DFT results

formula, space group, functional, Reuss bulk modulus at 300 K by a learned potential [GPa]
double perovskite Ba₂CoMoO₆, -, "a learned potential, Reuss's bound at 300 K, on a structure that the potential relaxed and DFT didn't", 139.9
Yb₄Pd₇Ge₆, Im3̄m, "a learned potential, Reuss's bound at 300 K, on a structure that the potential relaxed and DFT didn't", 101.6
paolovite (Pd₂Sn), -, "a learned potential, Reuss's bound at 300 K, on a structure that the potential relaxed and DFT didn't", 149.8
LiNiO₂, C2/m, "a learned potential, Reuss's bound at 300 K, on a structure that the potential relaxed and DFT didn't", 124.5